CrFeCo2N4 (space group Cm, #8), (001) in-plane biaxial strain of -1%
functional: MACE-MPA-0 (machine-learned potential)
elastic strain energy: 0.897 meV atom⁻¹
average of the two in-plane principal stresses (tension taken as positive): -1.467 GPa